DFT results

Task: estimate the HSE result for Li10BaLa4Al4SiO20 (space group No. 121).
Answer: theoretical density 4.44 g/cc and decomposition energy (negative if stable) 35 meV atom⁻¹

Task: estimate the r²SCANh result for Ca23PbW7PoO48 (space group No. 2).
Answer: theoretical density 5.43 g/cc and decomposition energy (negative if stable) 29 meV atom⁻¹

Task: estimate the r²SCAN result for ordered CuIn0.5Ga0.5S2 (space group No. 121).
Answer: theoretical density 4.61 g/cc, decomposition energy (negative if stable) 3 meV atom⁻¹ and cohesive energy of the solid 3.77 eV per atom

Q: What does r²SCAN give for ordered Zn2Ga0.5Al2.5Se6 (space group No. 1)?
A: The theoretical density is 4.27 g/cc, the decomposition energy (negative if stable) is 35 meV atom⁻¹ and the cohesive energy of the solid is 3.49 eV per atom.

Q: What does r²SCAN give for Sc7SiS5 (space group Cmcm)?
A: The theoretical density is 3.48 g/cc, the decomposition energy (negative if stable) is 15 meV atom⁻¹, the cohesive energy of the solid is 5.45 eV per atom and the electronic density of states at the Fermi level N(EF) is 0.63 per eV per atom.

Q: What does r²SCAN+rVV10 give for AgAlI4 (space group No. 112)?
A: The theoretical density is 4.55 g/cc, the decomposition energy (negative if stable) is -29 meV atom⁻¹ and the cohesive energy of the solid is 2.73 eV per atom.

Task: estimate the r²SCAN result for CuReN2 (space group No. 194).
Answer: theoretical density 10.80 g/cc, decomposition energy (negative if stable) -127 meV atom⁻¹ and cohesive energy of the solid 5.42 eV per atom

Q: What does r²SCAN+rVV10 give for SiI2 (space group No. 62)?
A: The theoretical density is 4.19 g/cc, the decomposition energy (negative if stable) is 31 meV atom⁻¹ and the cohesive energy of the solid is 2.89 eV per atom.

Task: estimate the r²SCAN result for Tb4MgNi (space group F-43m).
Answer: theoretical density 7.57 g/cc, decomposition energy (negative if stable) -13 meV atom⁻¹ and electronic density of states at the Fermi level N(EF) 0.99 per eV per atom

Q: What does r²SCAN give for In2SeS2 (space group No. 70)?
A: The theoretical density is 5.14 g/cc, the decomposition energy (negative if stable) is 46 meV atom⁻¹ and the cohesive energy of the solid is 3.34 eV per atom.

Task: estimate the r²SCAN+rVV10 result for K5PS (space group No. 194).
Answer: theoretical density 1.79 g/cc, decomposition energy (negative if stable) 25 meV atom⁻¹ and cohesive energy of the solid 2.33 eV per atom

Task: estimate the r²SCAN+rVV10 result for BaRh2Sb2 (space group No. 129).
Answer: theoretical density 8.51 g/cc, decomposition energy (negative if stable) 22 meV atom⁻¹, cohesive energy of the solid 4.68 eV per atom and electronic density of states at the Fermi level N(EF) 0.52 per eV per atom

Task: estimate the r²SCAN+rVV10 result for BaYSnP3 (space group Pnma).
Answer: theoretical density 4.48 g/cc and cohesive energy of the solid 4.49 eV per atom

Task: estimate the r²SCAN result for MoBe2 (space group P63/mmc).
Answer: theoretical density 6.09 g/cc, decomposition energy (negative if stable) -108 meV atom⁻¹, cohesive energy of the solid 4.74 eV per atom and electronic density of states at the Fermi level N(EF) 0.21 per eV per atom

Q: What does r²SCAN+rVV10 give for GdHfW3(N2)(N3)23 (space group P1)?
A: The theoretical density is 2.70 g/cc, the decomposition energy (negative if stable) is 632 meV atom⁻¹ and the cohesive energy of the solid is 4.55 eV per atom.

Q: What does r²SCAN give for Co4GeB (space group No. 62)?
A: The theoretical density is 8.60 g/cc, the decomposition energy (negative if stable) is 83 meV atom⁻¹, the cohesive energy of the solid is 4.88 eV per atom and the electronic density of states at the Fermi level N(EF) is 0.49 per eV per atom.

Task: estimate the r²SCAN result for ordered In0.5Al0.5F2 (space group No. 9).
Answer: theoretical density 4.42 g/cc, decomposition energy (negative if stable) 15 meV atom⁻¹ and cohesive energy of the solid 4.76 eV per atom

Task: estimate the r²SCAN result for ordered Hf0.5Zr0.5O2 (space group No. 2).
Answer: theoretical density 7.92 g/cc, decomposition energy (negative if stable) 0 meV atom⁻¹ and cohesive energy of the solid 7.67 eV per atom

Q: What does r²SCAN give for LaPd2 (space group No. 189)?
A: The theoretical density is 9.07 g/cc, the decomposition energy (negative if stable) is 51 meV atom⁻¹, the cohesive energy of the solid is 4.85 eV per atom and the electronic density of states at the Fermi level N(EF) is 0.45 per eV per atom.

Task: estimate the r²SCAN+U result for ZnMo2O4 (space group No. 15).
Answer: theoretical density 6.27 g/cc

Q: What does r²SCAN+U+rVV10 give for β′-MoO3?
A: The theoretical density is 4.69 g/cc and the decomposition energy (negative if stable) is -46 meV atom⁻¹.
Experimentally, MoO3 (orthorhombic, Pnma) has a density of 4.692 g/cm³.

Q: What does r²SCAN give for MgSc2NbN4 (space group Cmmm)?
A: The theoretical density is 5.02 g/cc, the decomposition energy (negative if stable) is 38 meV atom⁻¹, the cohesive energy of the solid is 6.13 eV per atom and the electronic density of states at the Fermi level N(EF) is 0.22 per eV per atom.

Q: What does r²SCAN+rVV10 give for Tl3BaCd2Cl3F6 (space group Cmcm)?
A: The theoretical density is 6.60 g/cc, the decomposition energy (negative if stable) is 50 meV atom⁻¹ and the cohesive energy of the solid is 3.68 eV per atom.

Q: What does r²SCAN give for IrGa (space group No. 198)?
A: The theoretical density is 15.15 g/cc, the decomposition energy (negative if stable) is 20 meV atom⁻¹ and the cohesive energy of the solid is 5.40 eV per atom.

Task: estimate the r²SCAN+rVV10 result for BiInF6 (space group No. 26).
Answer: theoretical density 7.35 g/cc, decomposition energy (negative if stable) 25 meV atom⁻¹ and cohesive energy of the solid 4.05 eV per atom

Task: estimate the r²SCAN result for Th2Ta2O9 (space group No. 20).
Answer: theoretical density 9.60 g/cc, decomposition energy (negative if stable) 26 meV atom⁻¹ and cohesive energy of the solid 7.69 eV per atom

Task: estimate the r²SCAN result for TiSb12O20 (space group No. 197).
Answer: theoretical density 6.09 g/cc and cohesive energy of the solid 4.29 eV per atom

Q: What does r²SCANh give for PbLu15W7ReO48 (space group No. 1)?
A: The theoretical density is 9.75 g/cc and the decomposition energy (negative if stable) is 22 meV atom⁻¹.

Task: estimate the r²SCAN result for Mg2Ni3Pt (space group No. 63).
Answer: theoretical density 8.37 g/cc, decomposition energy (negative if stable) 40 meV atom⁻¹, cohesive energy of the solid 4.19 eV per atom and electronic density of states at the Fermi level N(EF) 0.84 per eV per atom

Q: What does r²SCAN+rVV10 give for ordered Hg0.25Zn0.75Te (space group No. 6)?
A: The theoretical density is 6.35 g/cc, the decomposition energy (negative if stable) is 16 meV atom⁻¹ and the cohesive energy of the solid is 2.40 eV per atom.

Q: What does r²SCAN give for Zr2MnGe2 (space group No. 127)?
A: The theoretical density is 7.06 g/cc, the decomposition energy (negative if stable) is 73 meV atom⁻¹, the cohesive energy of the solid is 5.18 eV per atom and the electronic density of states at the Fermi level N(EF) is 0.62 per eV per atom.

Task: estimate the r²SCAN result for Cd3Zn7Al4Se15 (space group No. 8).
Answer: theoretical density 4.83 g/cc, decomposition energy (negative if stable) 45 meV atom⁻¹ and cohesive energy of the solid 3.11 eV per atom